hybrid DFT (HSE06) predicts that rhombohedral Hf2InN (R-3m) has a Debye characteristic temperature from elastic data of 353.4 K.
HSEsol gives tetragonal Ba4PBiO (I4mm) (+2.25% [100]/[001] shear strain) (remark: without LO-TO splitting) a highest phonon wavenumber at q = 0 (without LO–TO splitting) of 293 cm⁻¹.